Simulation summary

With rev-vdW-DF2, we obtain for NH3(ads) on Mo(110) an adsorption zero-point energy difference, adsorbed minus free state of 0.09 eV, a q_Bader(ads) of 0.06 e, a change in work function due to adsorption of one adsorbate per 1.12 nm² of -0.71 eV and a highest unscaled harmonic adsorbate frequency ω_max of 3430 1/cm.
With rev-vdW-DF2, we obtain for CH3CH2NHCH3(ads) on Ru(10-15) an adsorption zero-point energy difference, adsorbed minus free state of 0.03 eV, a q_Bader(ads) of 0.12 e, a change in work function due to adsorption of one adsorbate per 1.35 nm² of -0.96 eV and a highest unscaled harmonic adsorbate frequency ω_max of 3226 1/cm.
Calculations on SiCl3I adsorbed on Si/Ti-terminated C54-TiSi2(131) (axes a < b < c) with rev-vdW-DF2 (remark: an adsorbate has partly split; some starts fell apart, so it may be short-lived) yield an adsorption zero-point energy difference, adsorbed minus free state of -0.02 eV, a q_Bader(ads) of -1.09 e, a change in work function due to adsorption of one adsorbate per 1.11 nm² of 0.79 eV and a highest unscaled harmonic adsorbate frequency ω_max of 499 1/cm.